Calculated properties

Crystal & System & Theory & Remark & ΔE$_{rxn}$ (species adsorbed separately) [eV] \\
\hline
splitting of surface-bound CH$_{3}$CH$_{2}$OH into surface-bound CH$_{3}$CHOH and H on the iridium (111) surface already carrying 1.9 ethylcyclopentadienyl ligands per square nanometer & 1.61 nm² surface supercell & rev-vdW-DF2 & not checked against measurements & -0.03 \\